Task: estimate the r2SCAN with HSE06 band edges result for Sn on Cd's site in CdSnF6 (R-3) (in the growth that favours it most) (remark: further charges may be stable).
Answer: defect formation energy E^f for a mid-gap Fermi level -1.67 eV

Q: What does HSE06 give for a complex of boron replacing silicon and hydrogen at an interstitial site in 3C-silicon carbide?
A: The association energy ((B_Si–Hᵢ)× from B_Si′ + Hᵢ•, positive if bound) is 2.29 eV.

Q: What does HSE06 give for a complex of boron replacing silicon and phosphorus replacing silicon in hafnon (hafnium silicate) (remark: shallow levels aren't counted)?
A: The maximum stable defect charge q is 2 e.

Q: What does DD-RSH-CAM give for a sulfur antisite on the tungsten site in ordered W₀.₅Mo₀.₅S₂ (#187)?
A: The ε(0/-) − E_v is 1.01 eV and the E_c − ε(0/-) is 0.41 eV.

Q: What does r2SCAN+rVV10 give for BaIn2As2 (P2/m)?
A: The formation energy per atom is -0.81 eV per atom.

Task: estimate the RPA+ on r2SCAN's orbitals result for diffusion of aluminum-site zinc via aluminum vacancies in aluminum nitride (wurtzite, net charge -4) (remark: The guest and the vacancy have formal charges of one sign, so they may repel, and be kept together only by the definition; this method missed its lab check).
Answer: diffusion barrier in the (0 0 1) plane 2.35 eV

Q: What does HSE06 give for carbon replacing antimony in ordered In₀.₅Al₀.₅Sb (#122)?
A: The ε(0/-) − E_v is 0.03 eV and the E_c − ε(0/-) is 1.30 eV.

Task: estimate the r2SCAN with HSE06 band edges result for carbon replacing oxygen in Zr₂ON₂ (#1) (1a position with (x, y, z) = (0.29, 0.3, 0.82)) (remark: further charges may be stable).
Answer: ε(4+/3+) − E_v 0.97 eV, E_c − ε(4+/3+) 1.68 eV, ε(3+/2+) − E_v 1.29 eV, E_c − ε(3+/2+) 1.36 eV, ε(2+/2-) − E_v 1.45 eV and E_c − ε(2+/2-) 1.20 eV